CaMg2F6 (No. 12) was studied in r2SCAN, where its EFG tensor eigenvalue Vzz for Ca equals 3.67 ×10²¹ V/m², its asymmetry parameter η of the Ca EFG tensor equals 0.28, its unsigned quadrupole coupling constant (QCC) of Ca equals 3.62 MHz, its highest NQR transition frequency for Ca equals 0.770 MHz, its EFG tensor eigenvalue Vzz for Mg equals 0.60 ×10²¹ V/m² and its asymmetry parameter η of the Mg EFG tensor equals 0.59.
Within r2SCAN, GdSbO4 (No. 14) is found to have an effective mass of electrons of 0.55 m0.
Within r2SCAN, K2Pu(BO3)2 (No. 166) is found to have an ab-plane hole mass of 1.5 m0.
Within r2SCAN, MnPd4Pt (P2/m) is found to have a resistivity–mean free path product along the worst axis of 12.9 ×10⁻¹⁶ Ω m².
RuCuZnGa (No. 216) was studied in r2SCAN, where its bare intraband plasma frequency ħω_p equals 6.26 eV, its lowest-energy plasmon equals 14.64 eV, its plasmonic quality factor −ε1/ε2 at 633 nm equals 0.40, its solar absorptance αs (opaque) equals 38 %, its visible light transmittance of a 10 nm film equals 35 % and its mean interband ε″ (800–2500 nm) equals 22.
RbAuTe (No. 51) was studied in r2SCAN+rVV10, where its avg. Bader vol. (Rb) equals 29.0 Å^3, its avg. Bader vol. (Au) equals 31.4 Å^3 and its avg. Bader vol. (Te) equals 45.8 Å^3.
Within r2SCAN+rVV10, NaGaI2 (P4/mmm) is found to have a minimum gallium–iodine bond distance d_min of 3.23 Å and a minimum sodium–iodine bond distance d_min of 3.23 Å.
Within r2SCAN, NiPtZn3Sn2 (No. 194) is found to have a bare intraband plasma frequency ħω_p of 5.67 eV, a lowest unscreened intraband plasma energy over electric-field directions of 4.83 eV, a lowest-energy plasmon of 14.09 eV, a solar absorptance αs (opaque) of 38 %, a visible light transmittance of a 10 nm film of 20 % and a width of the hyperbolic region of 0.00 eV.